Calculated properties

With PBEsol+D3(BJ), we obtain for the Pb(Ga) defect in a sheet of AlGaTe2 (12.5% Pb-doped) an E_vac − E_F of 4.11 eV.